* ordered ZnGe<sub>0.5</sub>Si<sub>0.5</sub>P<sub>2</sub> (space group I-4), point defect Al<sub>Ge</sub>: r2SCAN with HSE06 band edges acceptor ionization energy (−1/0) 0.04 eV, (−1/0) charge transition level below the CBM 1.85 eV
* BeSnAsP (space group I2<sub>1</sub>2<sub>1</sub>2<sub>1</sub>), point defect Sn<sub>Be</sub>: r2SCAN with HSE06 band edges (remark: further charges may be stable) (0/+2) charge transition level above the VBM 1.17 eV, (0/+2) charge transition level below the CBM 0.20 eV
* monoclinic HfO<sub>2</sub>, C<sub>O</sub>-Si<sub>Hf</sub> associate: PBE0 (remark: C_O–Si_Hf(+6) has rearranged away from the named sites; C_O–Si_Hf(+6) may not be converged) (+4/+6) charge transition level above the VBM 2.26 eV
* molybdenite (MoS<sub>2</sub>) (space group P6<sub>3</sub>/mmc), C<sub>S</sub>-Se<sub>S</sub> associate: r2SCAN (remark: C_S–Se_S(-1) has its parts in two layers) acceptor ionization energy (−1/0) 0.47 eV